DFT results

With DFT-r2SCAN, we obtain for La solute in tetragonal moly disilicide [I4/mmm] (Δμ$_{i}$ ≤ 0 and vacancy E$_{f}$ ≥ 0 as the only bounds on the rich limits, no limits from other compounds) (remark: this method missed its lab check; may not be converged with the cell's size; this route is in doubt) a Mo-rich equilibrium activation enthalpy of diffusion via V_Si, with its most stable site as the zero of energy of 1.20 eV and a Q (V_Si mechanism, equilibrium, Si-rich, from the most stable site) of 1.90 eV.

Calculations on Sb solute in cubic ruthenium monosilicide [Pm$\bar{3}$m] (Δμ$_{i}$ ≤ 0 and vacancy E$_{f}$ ≥ 0 as the only bounds on the rich limits, no limits from other compounds) with PBEsol on r2SCAN geometries (remark: the same calculation in r2SCAN missed its lab check) yield a Ru-rich equilibrium activation enthalpy of diffusion via V_Si, with its most stable site as the zero of energy of 2.25 eV and a Q (V_Si mechanism, equilibrium, Si-rich, from the most stable site) of 3.17 eV.